First-principles data

H elimination from Mo((CH₃)₃CN)2(N(CH₃)₂)2* to Mo((CH₃)₃CN)2(CH₃NCH₂)(N(CH₃)₂)* + H* on the Mo(110) slab precovered by 4.6 CO species per nm², supercell area of 1.75 nm² | harmonic transition-state theory on rev-vdW-DF2 (remark: this method missed its lab check on clean surfaces' barriers; may be too fast, as any rise to the separated fragments isn't counted) | decadic logarithm of the forward rate coefficient in s⁻¹ at 200 °C 10.0 | decadic logarithm of the forward rate coefficient in s⁻¹ at 300 °C 10.6 | decadic logarithm of the forward rate coefficient in s⁻¹ at 400 °C 11.0